HfTi$_{2}$Mo (Immm, #71); r²SCAN; unscreened Drude plasma energy 4.20 eV; minimum unscreened plasma energy over polarizations 3.32 eV; lowest bulk plasmon energy 13.75 eV; fraction of incident sunlight absorbed by an opaque specimen 41 %; luminous transmittance of a 10 nm thick film 19 %; spectral width of the hyperbolic regime 0.00 eV
Co2VIn (P4/mmm); r²SCAN; unscreened Drude plasma energy 2.15 eV; minimum unscreened plasma energy over polarizations 1.55 eV; lowest bulk plasmon energy 14.07 eV; fraction of incident sunlight absorbed by an opaque specimen 45 %; luminous transmittance of a 10 nm thick film 14 %; spectral width of the hyperbolic regime 0.00 eV
Ca$_{5}$Mg (P4/mmm, #123); r²SCAN; unscreened Drude plasma energy 4.03 eV; minimum unscreened plasma energy over polarizations 3.95 eV; lowest bulk plasmon energy 4.19 eV; width Δ(ħω) of the transparency band above the plasmon 0.00 eV; negative of the ratio of the real to the imaginary part of the permittivity at 633 nm 2.1; fraction of incident sunlight absorbed by an opaque specimen 24 %
D0a NbNi$_{3}$; r²SCAN; unscreened Drude plasma energy 3.50 eV; minimum unscreened plasma energy over polarizations 2.79 eV; lowest bulk plasmon energy 10.00 eV; fraction of incident sunlight absorbed by an opaque specimen 40 %; luminous transmittance of a 10 nm thick film 12 %; spectral width of the hyperbolic regime 0.00 eV
Sc$_{3}$Pd$_{5}$Ag (P6$_{3}$/mcm, #193); r²SCAN; unscreened Drude plasma energy 4.86 eV; minimum unscreened plasma energy over polarizations 4.68 eV; lowest bulk plasmon energy 9.24 eV; fraction of incident sunlight absorbed by an opaque specimen 42 %; luminous transmittance of a 10 nm thick film 34 %; spectral width of the hyperbolic regime 0.00 eV
Y$_{2}$ScAgC (P4/mmm, #123); r²SCAN; unscreened Drude plasma energy 2.77 eV; minimum unscreened plasma energy over polarizations 2.42 eV; lowest bulk plasmon energy 12.52 eV; fraction of incident sunlight absorbed by an opaque specimen 54 %; luminous transmittance of a 10 nm thick film 35 %; spectral width of the hyperbolic regime 0.00 eV
La$_{3}$Zn$_{3}$Ge$_{2}$ (Cmcm, #63); r²SCAN; unscreened Drude plasma energy 2.01 eV; minimum unscreened plasma energy over polarizations 1.58 eV; lowest bulk plasmon energy 12.69 eV; fraction of incident sunlight absorbed by an opaque specimen 50 %; luminous transmittance of a 10 nm thick film 28 %; spectral width of the hyperbolic regime 0.00 eV
CaNi$_{12}$B$_{6}$ (R$\bar{3}$m, #166); r²SCAN; unscreened Drude plasma energy 3.29 eV; lowest bulk plasmon energy 13.24 eV; negative of the ratio of the real to the imaginary part of the permittivity at 633 nm 0.32; fraction of incident sunlight absorbed by an opaque specimen 40 %; luminous transmittance of a 10 nm thick film 28 %; spectral width of the hyperbolic regime 0.00 eV